{"compound": "HfZrO₄ (hafnium zirconate)", "space_group": "Pc", "system": "vacancy-strontium pair (V_O–Sr_Hf), polar orthorhombic phase, Hf and Zr in alternate (001) planes, charge -1, spin 1/2, on the O site with 2 Hf and 1 Zr at a mean 2.11 Å, about C1 symmetry, nucleus: O with 2 Hf at 2.03 to 2.23 Å and 1 Zr at 2.15 Å, 4.03 Å from the atom with the most spin", "method": "DD-PBE0 on HSE06 geometries", "a_iso(¹⁷O) [MHz]": -7.45, "axial component of the ¹⁷O hyperfine tensor, (A∥ − A_iso)/2 [MHz]": -1.93, "¹⁷O nuclear quadrupole coupling e²Qq/h [MHz]": 1.59, "N↑ − N↓ in the atom's Voronoi cell [electrons]": 0.035}
{"compound": "bixbyite In2O3", "space_group": "Ia-3", "system": "Ga on In's site next to Mo on In's site, charge +1, spin 1, on the In site with 6 O at a mean 2.18 Å and the In site with 6 O at a mean 2.19 Å, about C1 symmetry, nucleus: O with 1 Mo at 2.00 Å, 1 Ga at 2.24 Å and 2 In at 2.24 to 2.27 Å, 2.0 Å from the atom with the most spin", "method": "DD-PBE0 on HSE06 geometries", "a_iso(¹⁷O) [MHz]": 1.22, "axial component of the ¹⁷O hyperfine tensor, (A∥ − A_iso)/2 [MHz]": -3.13, "N↑ − N↓ in the atom's Voronoi cell [electrons]": 0.041}
{"compound": "monoclinic zirconium oxide", "space_group": "P2₁/c", "system": "osmium at the zirconium position, charge -3, spin 1/2, about C1 symmetry, nucleus: O with 1 Os at 1.97 Å and 2 Zr at 2.00 to 2.12 Å, 1.97 Å from the atom with the most spin", "method": "HSE06 hybrid DFT", "remark": "this charge is never the stable one", "a_iso(¹⁷O) [MHz]": -2.52, "axial component of the ¹⁷O hyperfine tensor, (A∥ − A_iso)/2 [MHz]": -10.0, "¹⁷O nuclear quadrupole coupling e²Qq/h [MHz]": -2.30, "η": 0.50, "N↑ − N↓ in the atom's Voronoi cell [electrons]": 0.071, "s-projected spin magnetization within the atom's PAW sphere [electrons]": 0.001}
{"compound": "α-quartz silicon dioxide", "system": "tin-arsenic pair (Sn_Si–As_Si), charge 0, spin 1/2, about C1 symmetry, nucleus: O with 1 As at 1.74 Å and 1 Sn at 1.93 Å, 1.74 Å from the atom with the most spin", "method": "DD-PBE0 on HSE06 geometries", "remark": "this charge is never the stable one", "a_iso(¹⁷O) [MHz]": -10.0, "axial component of the ¹⁷O hyperfine tensor, (A∥ − A_iso)/2 [MHz]": -5.09, "¹⁷O nuclear quadrupole coupling e²Qq/h [MHz]": -8.03, "N↑ − N↓ in the atom's Voronoi cell [electrons]": 0.024}
{"compound": "α-Al2O3", "space_group": "R-3c", "system": "F on O's site next to Hf on Al's site, charge +1, spin 1/2, about C1 symmetry, nucleus: O with 4 Al at 1.83 to 2.01 Å, 3.48 Å from the atom with the most spin", "method": "DD-PBE0 on HSE06 geometries", "a_iso(¹⁷O) [MHz]": -16.3, "axial component of the ¹⁷O hyperfine tensor, (A∥ − A_iso)/2 [MHz]": -1.69, "¹⁷O nuclear quadrupole coupling e²Qq/h [MHz]": 2.15, "N↑ − N↓ in the atom's Voronoi cell [electrons]": 0.015}
{"compound": "cubic yttrium(III) oxide", "space_group": "Ia3̄", "system": "hydrogen-vacancy pair (Hᵢ–V_Y), charge -1, spin 1/2, on the Y site with 6 O at a mean 2.28 Å, about C1 symmetry, nucleus: O with 3 Y at 2.19 to 2.21 Å and 1 H at 2.34 Å, 3.16 Å from the atom with the most spin", "method": "HSE06 hybrid DFT", "remark": "this charge is never the stable one", "a_iso(¹⁷O) [MHz]": -4.56, "axial component of the ¹⁷O hyperfine tensor, (A∥ − A_iso)/2 [MHz]": -4.41, "¹⁷O nuclear quadrupole coupling e²Qq/h [MHz]": -0.82, "η": 0.13, "N↑ − N↓ in the atom's Voronoi cell [electrons]": 0.025, "s-projected spin magnetization within the atom's PAW sphere [electrons]": 0.001}
{"compound": "HfSiO4", "space_group": "I41/amd", "system": "F on O's site next to La on Hf's site, charge -1, spin 1/2, about Cs symmetry, nucleus: O with 1 Si at 1.64 Å and 2 Hf at 2.08 to 2.18 Å, 1.64 Å from the atom with the most spin", "method": "PBEsol on HSE06 geometries", "remark": "this charge is never the stable one", "a_iso(¹⁷O) [MHz]": -92.5, "axial component of the ¹⁷O hyperfine tensor, (A∥ − A_iso)/2 [MHz]": -9.29, "¹⁷O nuclear quadrupole coupling e²Qq/h [MHz]": -2.46, "N↑ − N↓ in the atom's Voronoi cell [electrons]": 0.070}
{"compound": "monoclinic hafnium dioxide", "space_group": "P2₁/c", "system": "oxygen-tungsten pair (Oᵢ–W_Hf), charge -1, spin 1/2, about C1 symmetry, nucleus: O with 1 W at 2.05 Å, 2 Hf at 2.06 to 2.09 Å and 1 O at 2.33 Å, 2.05 Å from the atom with the most spin", "method": "HSE06 hybrid DFT", "a_iso(¹⁷O) [MHz]": -0.92, "axial component of the ¹⁷O hyperfine tensor, (A∥ − A_iso)/2 [MHz]": -3.66, "N↑ − N↓ in the atom's Voronoi cell [electrons]": 0.017, "spin-up minus spin-down p occupation in the atom's PAW sphere [electrons]": 0.002}